DFT results

| crystal | space group | theory | result |
|---|---|---|---|
| Li2TlI2Br | P-4m2 | r2SCAN shifted to the HSE06 gap+SOC | direct absorption onset at α = 1 μm⁻¹ 3.74 eV; calculated onset energy in excess of the band gap E_g 0.73 eV; direct absorption onset at α = 10 μm⁻¹ 3.95 eV; direct absorption coefficient at 589 nm 0.00 per μm; theoretical maximum power conversion efficiency of a 0.5 μm thick solar cell from direct absorption 0.3 % |
| K2BaIrO5 | Immm | r2SCAN shifted to the HSE06 gap | zero-frequency electronic refractive index 2.30; electronic contribution to the dielectric constant 5.29; n(589 nm) 2.84; long-wavelength birefringence 0.252; birefringence (λ = 589 nm) 0.929; direct absorption onset at α = 1 μm⁻¹ 2.10 eV |
| FeRh2 | No. 141 | r2SCAN | closest Fe–Rh contact distance 2.64 Å |
| CuCoS4 | No. 10 | r2SCAN | bare Drude plasma energy 3.78 eV; lowest of the three principal unscreened plasma energies 3.30 eV; lowest volume plasmon energy E_p 21.08 eV; fraction of incident sunlight absorbed by an opaque specimen 59 %; visible light transmission (VLT) through a 10 nm film 58 %; spectral width of the hyperbolic regime 0.00 eV |
| Pd2CuGe4 | No. 166 | r2SCAN | spectral width of the hyperbolic regime 0.00 eV; average interband ε₂ between 800 and 2500 nm 48 |
| GdSbBr6 | C2 | r2SCAN+rVV10 | 4p-projected electron count per Br site in the occupied bands 5.3; centre of gravity of the occupied Br 4p states with respect to the top of the valence band -1.97 eV |
| C10H18N4O3 | No. 63 | r2SCAN+rVV10 | formation enthalpy -0.3 eV per atom |
| Na2CeSnSe4 | No. 10 | r2SCAN+rVV10 | average QTAIM atomic volume of Na 9.7 Å3; average QTAIM atomic volume of Ce 20.5 Å3; average QTAIM atomic volume of Sn 21.1 Å3; average QTAIM atomic volume of Se 37.0 Å3 |